| formula | symmetry | functional | result |
|---|---|---|---|
| orthorhombic TiVCr | Cmcm | r²SCAN | electrons per atom (filled shells, Ti 3d) 2.9; band centre from the Fermi level (filled shells, Ti 3d) -1.53 eV; electrons per atom (filled shells, V 3d) 4.0; band centre from the Fermi level (filled shells, V 3d) -1.38 eV; electrons per atom (filled shells, Cr 3d) 5.2; band centre from the Fermi level (filled shells, Cr 3d) -1.60 eV |
| SrAgSbSe3 | P21/m | r²SCAN+rVV10 | electrons per atom (filled shells, Ag 4d) 9.8; band centre from the valence band top (filled shells, Ag 4d) -3.82 eV; electrons per atom (filled shells, Sb 5s) 2.0; band centre from the valence band top (filled shells, Sb 5s) -8.29 eV; electrons per atom (filled shells, Sb 5p) 2.4; electrons per atom (filled shells, Se 4p) 4.9 |
| Rb3La3PaSe8 | R-3m | r²SCAN+rVV10 | electrons per atom (filled shells, Rb 4p) 6.0; band centre from the valence band top (filled shells, Rb 4p) -11.79 eV; electrons per atom (filled shells, La 5d) 1.7; electrons per atom (filled shells, La 4f) 0.2; band centre from the valence band top (filled shells, La 4f) -2.32 eV; electrons per atom (filled shells, Pa 6d) 2.4 |
| tetragonal Mg5Hf | P4/mmm | r²SCAN | electrons per atom (filled shells, Hf 5d) 3.6; band centre from the Fermi level (filled shells, Hf 5d) -1.21 eV |
| orthorhombic CuMnAsS4 | Imma | r²SCAN | electrons per atom (filled shells, Cu 3d) 9.6; band centre from the Fermi level (filled shells, Cu 3d) -2.54 eV; electrons per atom (filled shells, Mn 3d) 5.3; band centre from the Fermi level (filled shells, Mn 3d) -3.63 eV; electrons per atom (filled shells, As 4s) 1.8; band centre from the Fermi level (filled shells, As 4s) -10.75 eV |
| cubic CaSc2O4 (calcium scandate) | Fd-3m | r²SCAN | electrons per atom (filled shells, Sc 3d) 1.2; band centre from the valence band top (filled shells, Sc 3d) -1.98 eV; electrons per atom (filled shells, O 2p) 5.1; band centre from the valence band top (filled shells, O 2p) -1.47 eV |
| trigonal TlHgIrF6 | P-31c | r²SCAN | electrons per atom (filled shells, Ir 5d) 6.9; band centre from the valence band top (filled shells, Ir 5d) -2.00 eV; electrons per atom (filled shells, F 2p) 5.6; band centre from the valence band top (filled shells, F 2p) -5.16 eV |
| Am(IO3)3 | P21/c | r²SCAN | electrons per atom (filled shells, O 2p) 4.8; band centre from the valence band top (filled shells, O 2p) -3.78 eV |
| hexagonal LaPt3Cu2 | P6/mmm | r²SCAN | electrons per atom (filled shells, La 5d) 2.0; band centre from the Fermi level (filled shells, La 5d) -3.46 eV; electrons per atom (filled shells, La 4f) 0.2; band centre from the Fermi level (filled shells, La 4f) -2.43 eV; electrons per atom (filled shells, Pt 5d) 9.1; band centre from the Fermi level (filled shells, Pt 5d) -3.38 eV |
| cubic VMnIrAl | F-43m | r²SCAN | electrons per atom (filled shells, V 3d) 3.8; band centre from the Fermi level (filled shells, V 3d) -2.79 eV; electrons per atom (filled shells, Mn 3d) 6.1; band centre from the Fermi level (filled shells, Mn 3d) -1.43 eV; electrons per atom (filled shells, Ir 5d) 8.0; band centre from the Fermi level (filled shells, Ir 5d) -4.07 eV |
| rhombohedral Sr3Th3UN8 | R-3m | r²SCAN | electrons per atom (filled shells, U 5f) 2.6; band centre from the valence band top (filled shells, U 5f) -1.18 eV; electrons per atom (filled shells, N 2p) 4.1; band centre from the valence band top (filled shells, N 2p) -1.59 eV |
| La2Ga6Al | P-3m1 | r²SCAN | electrons per atom (filled shells, La 5d) 2.2; band centre from the Fermi level (filled shells, La 5d) -2.62 eV; electrons per atom (filled shells, La 4f) 0.2; band centre from the Fermi level (filled shells, La 4f) -1.58 eV; electrons per atom (filled shells, Ga 4s) 1.1; band centre from the Fermi level (filled shells, Ga 4s) -6.26 eV |
| hexagonal LaMg3P3 | P63/mmc | r²SCAN | electrons per atom (filled shells, La 5d) 2.0; electrons per atom (filled shells, La 4f) 0.2; band centre from the valence band top (filled shells, La 4f) -1.14 eV; electrons per atom (filled shells, P 3p) 4.7; band centre from the valence band top (filled shells, P 3p) -1.64 eV |
| tetragonal La2IrPt3Sb4 | P-4m2 | r²SCAN | electrons per atom (filled shells, La 5d) 2.1; band centre from the Fermi level (filled shells, La 5d) -2.66 eV; electrons per atom (filled shells, La 4f) 0.2; band centre from the Fermi level (filled shells, La 4f) -1.82 eV; electrons per atom (filled shells, Ir 5d) 8.2; band centre from the Fermi level (filled shells, Ir 5d) -2.45 eV |
| CaOsF6 | R-3 | r²SCAN | electrons per atom (filled shells, Os 5d) 5.4; band centre from the valence band top (filled shells, Os 5d) -4.04 eV; electrons per atom (filled shells, F 2p) 5.6; band centre from the valence band top (filled shells, F 2p) -5.77 eV |
| tetragonal LaMg2Ag3 | P4/mmm | r²SCAN | electrons per atom (filled shells, La 5d) 2.5; band centre from the Fermi level (filled shells, La 5d) -1.56 eV; electrons per atom (filled shells, La 4f) 0.2; band centre from the Fermi level (filled shells, La 4f) -1.30 eV; electrons per atom (filled shells, Ag 4d) 9.8; band centre from the Fermi level (filled shells, Ag 4d) -5.20 eV |